DFT results

Compound & Symmetry & Case & Functional & Valence band maximum below the vacuum level [eV] \\
\hline
tetragonal RaPo3(100) slab & P4/mbm & 8.2 Å thick & r2SCAN & 5.07 \\